Simulation summary

Calculations on the reaction W-O + HCl → W-Cl + H-O of one molecule with one W-O bond in amorphous-phase WO3 (at one 1.7 Å bond picked for a low transition state, with the attacked W bonded to 5 O, and the leaving O to 1 W, in the product) with r²SCAN+rVV10 (remark: a learned potential made the glass; other bonds change too; its cells are open ones, with large voids; the attacked bond doesn't fully break) yield a distance from the attacked W to the leaving O of 1.86 Å, a distance from the attacked W to the molecule's Cl of 2.57 Å, a distance from the molecule's Cl to the transferred H of 2.86 Å and a distance from the leaving O to the transferred H of 0.97 Å. Calculations on a free-standing (111) film of 5 cation layers cut from rhombohedral (R3) HfO2 (indexed on a 5.1 × 5.1 × 5.1 Å cell, with 2 × (O replaced by NH) on each face per 44 Å² cell, faces named by its polarization as cut) with one-shot HSE06 on r²SCAN+rVV10 orbitals and geometries (remark: not checked against measurements; the film left that phase as it relaxed, and what it became depends on the search) yield an excess energy per surface area (mean of both faces, relative to the crystal and free NH3 and H2O at 0 K) of 1.618 J/m² and an energy relative to the bulk monoclinic (P21/c) phase and free NH3 and H2O at 0 K of 655.9 meV per cation. Calculations on a vacancy on the carbon sublattice neighboring vanadium substituting for silicon in 4H-silicon carbide (4H polytype, charge +2, spin 1/2, on the hexagonal site of C and the quasi-cubic site of Si, about Cs symmetry, nucleus: V with 3 C at 1.93 to 2.06 Å, part of the defect and with the most spin) with PBEsol on HSE06 geometries (remark: not checked against measurements) yield a quadrupole coupling eQVzz/h of ⁵¹V of 3.39 MHz. With ωB97X-D3(BJ), we obtain for the product complex of the gas-phase protolysis RhCp(CO)2 + PH3 → Rh(PH2)(CO)2 + CpH (2S+1 = 1) a Rh-C distance (bond that the reaction breaks) of 2.14 Å, a Rh-C Mayer bond order (bond that the reaction breaks) of 2.21, a H-P distance (bond that the reaction breaks) of 2.70 Å, a H-P Mayer bond order (bond that the reaction breaks) of 0.00, a Rh-P distance (bond that the reaction forms) of 2.42 Å and a Rh-P Mayer bond order (bond that the reaction forms) of 0.84. With r²SCAN+rVV10, we obtain for a ruthenium interstitial in tellurobismuthite (bismuth(III) telluride) (remark: the spin is unsure; a lower state may be missing) a unpaired electrons (charge +3) of 1, a unpaired electrons (charge +2) of 0.0, a unpaired electrons (charge +1) of 1, a unpaired electrons (charge 0) of 2, a unpaired electrons (charge -2) of 0.0 and a local moment on the Ru atom (charge +3, in its PAW sphere) of 0.72 μB. Calculations on the aqueous oxidation of the Ge-Ge bond of Ge(GeH3)2(OH)-GeH3 (a cluster model of germanium) by H2O2 with F⁻ (3 further explicit waters, etchant at 1 mol/L, its parts already together, multistep oxidation) with ωB97M-V/C-PCM//B3LYP-D4 (remark: this method missed its lab check) yield a Gibbs energy of the reactant complex relative to the separated reactants (25 °C) of 17.8 kJ/mol, a Gibbs energy of the intermediate relative to the separated reactants (adduct, 25 °C) of 61.7 kJ/mol, a Gibbs energy of the second transition state relative to the separated reactants (Ge-O forms, Ge-Ge breaks, O-O breaks and H transfer, 25 °C) of 115.6 kJ/mol and a Gibbs energy of the product complex relative to the separated reactants (25 °C) of -336.1 kJ/mol. Calculations on an O atom (bonded to 3 Ga; 3.36 Å from the defect) at interstitial H (charge -1; as a hydroxyl; nearest metals Ga at 2.4 Å, Ga at 2.5 Å, In at 2.6 Å, Ga at 3.0 Å and Ga at 3.1 Å) in amorphous oxide of In and Ga in the atomic ratio 1:5 with DFT-r2SCAN (remark: such values missed their lab check; a learned potential made the glass; metals trap two of the electrons, and in HSE06 such forms are almost never as stable as charge +1) yield a quadrupole coupling C_Q of ¹⁷O of 4.77 MHz and a field-gradient asymmetry η of 0.70. With DD-PBE0 on HSE06 geometries, we obtain for selenium substituting for oxygen in m-zirconium oxide (charge +3, spin 1/2, on the O site with 3 Zr at a mean 2.09 Å, about C1 symmetry, nucleus: O with 3 Zr at 2.07 to 2.18 Å, 2.49 Å from the atom with the most spin) (remark: this charge is never the stable one) an isotropic ¹⁷O hyperfine coupling a of -29.9 MHz, an axial ¹⁷O hyperfine coupling b (A∥ = a + 2b) of -21.9 MHz, a quadrupole coupling eQVzz/h of ¹⁷O of -1.64 MHz and a net spin on the atom (in its Voronoi cell) of 0.134 electrons. Calculations on the band of the O-H stretch of OH bonded to three Rh (one mode per cell) at the reacting site after the step H2O → OH* + H* (H2O dissociates at a bond to H) on bare Rh(111) surface (cell area 1.0 nm²) with DFT-PBEsol (remark: not checked against measurements; the product may have lower forms) yield an infrared intensity (per cell, field normal to the surface) of 50 km/mol. With HSE06-D3//r²SCAN+rVV10, we obtain for the NH2/NiO(100) adsorption system with a bare substrate (0.73 intact molecules per nm²) (remark: not checked against measurements; no Hubbard U) an adsorption energy (negative if bound) of -0.95 eV. Calculations on the second transition state in the aqueous oxidation of the Si-Si bond of SiH2F-SiH3 (a cluster model of silicon) by H2O2 with NH3 (3 further explicit waters, etchant at 1 mol/L, its parts already together, multistep oxidation; at this point: Si-O forms, Si-Si breaks, O-O breaks and H transfer) with ωB97M-V/SMD//B3LYP-D4 yield a Si-Si Wiberg bond order (bond to the leaving group) of 0.70, an intrinsic atomic orbital charge on the central Si of 1.08 e and an intrinsic atomic orbital charge on the leaving Si of 0.27 e. With DFT-r2SCAN, we obtain for a substitutional silicon dopant neighboring a substitutional carbon dopant in diamond-cubic germanium [Fd-3m, No. 227] (at the measured lattice, charge 0, C3v symmetry, local vibrational mode: the 2nd highest of 4, 2-fold degenerate) a harmonic wavenumber of 494 cm-1, a harmonic wavenumber (64-site cell, one k-point) of 509 cm-1, a harmonic wavenumber (¹³C in place of ¹²C at the defect's C) of 477 cm-1 and a harmonic wavenumber (³⁰Si in place of ²⁸Si at the defect's Si) of 493 cm-1.